Computed values

Formula; Symmetry; System; Functional; Remark; Result
OH-terminated α-cristobalite SiO2(101) with 4.9 single Si-OH groups per nm²; -; band of the symmetric N-C stretch of CH3 bonded to N (3 modes per cell) at the reacting site after the step O-SiMe3* + Sn(NMe2)4 → O-Sn(NMe2)3* + SiMe3(NMe2) (earlier: SiMe3(NMe2) binds at O-H and loses NMe2 as HNMe2), 1.6 nm² cell; r2SCAN+rVV10; "not checked against measurements; the product may have lower forms"; per-cell infrared absorption intensity for light polarized normal to the surface 36 km/mol
a-In–Ga–Zn–O with cation ratio In:Ga:Zn = 3:2:1; -; "O atom (bonded to 2 In, 1 Ga and 1 Zn; 3.22 Å from the defect) at interstitial H (charge -1; as H on metal; nearest metals In at 1.8 Å, In at 2.2 Å, Zn at 2.8 Å, In at 3.2 Å and Ga at 3.4 Å)"; LAK on r2SCAN geometries; "such values missed their lab check; a learned potential made the glass; usually not the lowest form at this charge"; ¹⁷O C_Q -2.53 MHz
gaseous WCl5(NCMe); -; name: (acetonitrile)pentachlorotungsten; PBE0-D3(BJ)//ωB97X-D3(BJ); "not checked against measurements; the ion may have a lower form"; electron affinity (adiabatic) 2.98 eV
Au atom migration along the coincidence-matched Rh(111)/TiN(111) heterointerface with Ti-terminated TiN; -; matched at 16:13 surface cells, rotated by 13.9°, TiN strained by -0.4% and -0.4%; DFT-r2SCAN; "this method missed its lab check; an idealized interface; metastable, as the host can rebuild around the defect"; "sum of migration energy along [-101] and any defect formation energy 3.11 eV; sum of migration energy along [1-21] and any defect formation energy 3.11 eV; minimum activation energy over directions, referenced to bulk diffusion -0.33 eV; lowest grain-boundary diffusion activation energy relative to bulk, including the segregation energy -0.66 eV"
IrCl(CO)3* → IrCl(CO)2* + CO* on CH3/Ir(111) (CH3 precoverage = 5.8 nm⁻²); -; 1.03 nm² cell; harmonic transition-state theory on rev-vdW-DF2; "this method missed its lab check on clean surfaces' barriers; the saddle has no imaginary mode on a rigid slab; the layer rearranges into a higher form than its reference, and a lower one may exist; may be too fast, as any rise to the separated fragments isn't counted"; log10 of the reactive sticking coefficient at 300 °C, neglecting site blocking by the layer 0.0
bare Cu2O (111) substrate; -; "O atom (in C13H17HfO; bonded to C and Hf) of reacted Hf(MeCp)2Me(OMe) (split into C13H17HfO (on O) and CH3 (on Cu)), coverage 0.81 per nm²"; r2SCAN ΔSCF on r2SCAN+rVV10 geometries; "its lab check passed, but had no case like this; another termination may be more stable; the surface is metastable, as it has a lower form; includes a rearrangement of the slab; other products may be lower; less sure, as electrons probably drifted into a level that the hole pulls down"; "binding energy Eb of the oxygen 1s level with respect to the vacuum level of the surface without adsorbates (calibrated to one measured line) 536.38 eV; XPS chemical shift of O 1s from the substrate component 0.65 eV; final-state component of the O 1s CLS (referenced to the substrate line) 1.24 eV"
reaction Rh(MeCp)(chd)* → Rh(MeCp)* + chd* on Rh(111) precovered with 7.6 O per nm²; -; 1.57 nm² cell, chd: 1,3-cyclohexadiene; harmonic transition-state theory on RPBE//rev-vdW-DF2; "includes a transfer of charge that depends on the cell, and is probably overstated; the layer has a lower arrangement that the search missed; the search may have missed a lower arrangement of the layer; DFT didn't follow the whole path; may be too fast, as any rise to the separated fragments isn't counted"; "base-10 logarithm of the forward reaction rate constant in s⁻¹ at 200 °C -2.8; base-10 logarithm of the forward reaction rate constant in s⁻¹ at 300 °C -0.3; base-10 logarithm of the forward reaction rate constant in s⁻¹ at 400 °C 1.5"
3C-SiC; No. 216; substitutional B impurity at the Si site adjacent to antisite C on the Si sublattice, 3C polytype, charge 0, Cs symmetry, local vibrational mode: the 5th highest of 6, in a phonon gap; DFT-r2SCAN; its lab check passed, but had no case like this; "harm. freq. 681 1/cm; harmonic wavenumber ν̃ with the defect's carbon-12 atom replaced by carbon-13 678 1/cm"
a-Ga-Zn-O (cation ratio Ga:Zn = 1:5); -; "O atom (bonded to 1 Ga and 3 Zn; 3.46 Å from the defect) at an O vacancy with one H 2.3 Å away (charge -1; as H on metal; the missing O was bonded to 2 Ga and 1 Zn; the metals nearest to the vacant site are Ga at 1.6 Å, Ga at 1.8 Å, Zn at 2.5 Å, Zn at 2.9 Å and Zn at 3.3 Å)"; DFT-r2SCAN; "not checked against measurements; a learned potential made the glass; metals trap two of the electrons, and in HSE06 such forms are almost never as stable as charge +1; without the cell's charged background, about 0.2 eV higher per unit of positive charge; with the core hole its sign may differ"; "O 1s binding energy shift without final-state effects, relative to the O average in the defect-free film 0.07 eV; ΔEB(O 1s, initial state) with respect to the same site in the defect-free cell -0.17 eV"
a-In–Ga–Zn–O with cation ratio In:Ga:Zn = 3:1:1; -; O atom (bonded to 2 In and 2 Zn at 1.98 to 2.18 Å), defect-free, quenched sample 8; DFT-r2SCAN; "such values missed their lab check; a learned potential made the glass"; "¹⁷O C_Q 1.85 MHz; electric-field-gradient (EFG) asymmetry η 0.55"
oxygen-vacancy–hydrogen complex near the interface of m-HfO2(001) grown on a-SiO2; -; 0.6 Å into the amorphous SiO2 from interface 1; HISS; "one site in one model; a metastable level in HSE06; the passivant doesn't stay bonded at the defect; a nearby site is lower; a lower state of another sort isn't counted; includes a wider rearrangement of the stack; the same calculation in HSE06 missed its lab check"; defect level (+3/+2) measured from the valence band edge of monoclinic HfO2 4.82 eV
Pca2_1 Hf0.5Zr0.5O2(001) ferroelectric capacitor with Si-terminated CoSi2(001) electrodes under short-circuit boundary conditions; -; 8 cation planes thick, ordered alloy, fluorite-type CoSi2 strained to fit the film, abrupt single-domain model, polarization counted from cubic fluorite, with 1 O removed for each outermost cation at its top interface; r2SCAN+rVV10; "not checked against measurements; the electrode is strained by up to 5.1%; electrons in the film probably pin an interface's barrier"; ΦBn(P↑) − ΦBn(P↓), averaged over both interfaces -0.70 eV
gaseous MnCp(CO)(CNMe); -; name: carbonyl(cyclopentadienyl)(methyl isocyanide)manganese; ωB97M-V//ωB97X-D3(BJ); spin-contaminated; "Mn(3d) character of the attached electron's orbital at the anion's equilibrium geometry 60 %; C(2p) character of the attached electron's orbital at the anion's equilibrium geometry 24 %; O(2p) character of the attached electron's orbital at the anion's equilibrium geometry 13 %; RMS radius of the excess-electron orbital in the relaxed anion 1.5 angstrom"
the aqueous cleavage of the Ge-H bond of Ge(GeH3)3-H (a cluster model of germanium) by F⁻ with NH4⁺; -; 3 further explicit waters, etchant at 1 mol/L, its parts already together, direct path with no adduct; PBE0-D3(BJ)/SMD//B3LYP-D4; "this method missed its lab check; the change with temperature is unreliable; ωB97M-V's barriers for Ge and SiGe are far above those from measured etch rates"; log10(k_Eyring/s⁻¹) per bond at 80 °C with 1 mol/L pre-associated etchant -9.9
gaseous Rh(Me-amd); -; name: (N,N'-dimethylacetamidinato)rhodium; G0W0@ωB97X-D3(BJ)//ωB97X-D3(BJ); "not checked against measurements; a ground state's spin is unsure"; "binding energy of occupied level 7 counted down from the HOMO, degenerate levels counted once 10.3 eV; binding energy of occupied level 8 counted down from the HOMO, degenerate levels counted once 11.3 eV; binding energy of occupied level 9 counted down from the HOMO, degenerate levels counted once 11.6 eV; binding energy of occupied level 10 counted down from the HOMO, degenerate levels counted once 13.4 eV; binding energy of occupied level 11 counted down from the HOMO, degenerate levels counted once 13.9 eV; binding energy of occupied level 12 counted down from the HOMO, degenerate levels counted once 14.3 eV"
one Ag interstitial in hydrogenated amorphous silicon carbide, a-SiC:H, at 42% H; -; charge +1, mean over cells; r2SCAN+rVV10 on r2SCAN geometries; "not checked against measurements; the glass is a bond-switching model"; energy barrier to migrate 10 Å from the most stable site 0.79 eV